First-principles data

Task: estimate the PBE result for Al1 Ga6 In1 Sb8 (#216).
Answer: average volume per atom 30.8 Å³ per atom

Q: What does PBEsol give for a (010)-oriented surface of demicheleite-(I) (BiSI) (d_slab = 4.2 Å)?
A: The surface energy is 0.22 J/m².

Q: What does PET-OMAD-S (machine-learned potential) give for the neutral S self-interstitial in 1T-NbS₂ (biaxially strained by +1% in the (0001) plane, supercell of 27 atoms, niobium-rich) (remark: doubtful: it includes the strain energy of another functional's geometry)?
A: The formation energy E_f is 3.98 eV.

Q: What does rev-vdW-DF2 give for a neutral Ru-site vacancy in As2 Ba1 Ni1 Ru1 (#119) (25 atoms per supercell, pure elements as reference)?
A: The formation energy E_f is 0.23 eV.

Q: What does PBEsol give for a neutral Zn-site vacancy in Mg1 Se2 Zn1 (#160) (cell size N_atoms = 28)?
A: The average displacement of first-nearest-neighbor atoms away from the defect site is -0.044 Å and the max. displacement of host atoms is 0.242 Å.

Task: estimate the PBE+D4 result for a neutral Sb-site vacancy (next to 4 Ga) in Al1 Ga3 In1 Sb5 (#8) (30 atoms per supercell, pure elements as reference) (remark: doubtful: it includes the strain energy of another functional's geometry).
Answer: formation energy E_f 2.85 eV

Q: What does LDA give for Ge substituting for Sb in TiCoSb (R3m) (under -2% of biaxial strain in the (111) plane (on the ordered crystal's own axes), 1 in 8)?
A: The theoretical width of the largest electronic gap close to E_F is 1.035 eV and the theoretical ε(lowest unoccupied) − ε(highest occupied) is 0.000 eV.

Task: estimate the PET-MAD-S 1.6 (machine-learned potential) result for Cs2 F6 Mg1 Zn1 (#225).
Answer: formation energy -3.12 eV atom⁻¹

Q: What does rigid-ion Morse (force field) give for Ba2 O6 Ti1 Zr1 (#225)?
A: The average volume per atom is 13.7 Å³ per atom.

Q: What does PBE give for Ta1 W1 (010) (#65) (d_slab = 4.6 Å)?
A: The work function φ is 4.67 eV.

Task: estimate the LDA result for C-site N (site 5 of 5) in C5 Si4 Sn1 (#8) (on 1 of 15 sublattice sites).
Answer: a-axis length 10.44 Å, b-axis lattice constant 3.143 Å, c-axis lattice parameter 7.727 Å, avg. dopant–NN distance (3 neighbors) 1.886 Å and relative variation of the volume per atom -0.634 %

Q: What does revPBE give for P1 Sn1 Sr1 (100) (#129) (d_slab = 10.8 Å)?
A: The work function φ is 3.10 eV.

Q: What does RPBE give for Al4 Ba1 Ge3 Si1 Zr1 (#6) (remark: doubtful: it includes the strain energy of another functional's geometry)?
A: The formation energy is -0.18 eV atom⁻¹.

Task: estimate the PW91 result for Zn-site Ag in rutile ZnF₂ (#136) (25% Ag doping, +1.6% biaxial strain in the (001) plane).
Answer: M_tot per cell 1 μB and max. atomic spin moment m_s 0.548 μB

Task: estimate the PBEsol result for C2 Hf1 Zr1 (#166).
Answer: a-axis length 3.280 Å and c-axis lattice parameter 16.07 Å

Task: estimate the PBE result for a nanosheet of Mo1 Re1 S2 Te2 (#8) (2-layer).
Answer: density of states N(E) averaged over approximately E_F ± 0.2 eV 0.428 states/eV per atom